We ran r2SCAN on the coincidence interface of RhAl(110) with O-terminated α-quartz SiO2(0001) (matched at 10:6 surface cells, rotated by 0°, SiO2 strained by 0.9% and -1.1%) (remark: not checked against measurements; an idealized interface; a lower structure may exist; the partner has distorted; the bare oxygen-rich face may have a lower form) and found that its work of separation on the RhAl side of the interface, with the RhAl interfacial layer left behind is 3.95 J m-2.